First-principles data

Within a mean-field microkinetic model on optB88-vdW//rev-vdW-DF2 (worse than guessing on published processes), thermal ALD of molybdenum films on Mo(110) from Mo(PF₃)₆, with O₂ as the second reactant (doses: 10 Pa for 2 s then 100 Pa for 10 s, with 5 s purges) (remark: this model missed its lab check; saturation is unsure, as dense layers rebuild the surface; no growth of Mo, with solid MoO2 favoured; that may be false, as this functional puts deposition too far uphill) is found to have a net Mo growth per cycle (100 °C) of 0.00 atoms/nm², a net Mo growth per cycle (200 °C) of 0.00 atoms/nm², a net Mo growth per cycle (300 °C) of 0.00 atoms/nm² and a net Mo growth per cycle (400 °C) of 0.00 atoms/nm².